## TaNbP2 in Imm2, -0.5% uniaxial strain along [100]
MACE-MPA-0 (machine-learned potential) results
remark: without LO-TO splitting
highest zone-center phonon: 310 cm⁻¹